Simulation summary

WMoNb in P-3m1, trigonal
functional: PET-MAD-S 1.6 (machine-learned potential)
mixing enthalpy with respect to P-3m1 NbMo2 and P-3m1 NbW2: 4.993 meV/atom